Simulation summary

CsCl-type MgLu by DFT (r2SCAN) => N(E) within ~0.2 eV of EF 0.959 states/eV per atom, mean Fermi speed 4.391 10⁵ m/s
Pt₇PdGeSi₇ (Pm), +1.5% uniaxial strain along [001] by SevenNet-0 (machine-learned potential) => strain energy per atom 0.834 meV atom⁻¹, stress along the uniaxial loading direction (positive for tension) 1.196 GPa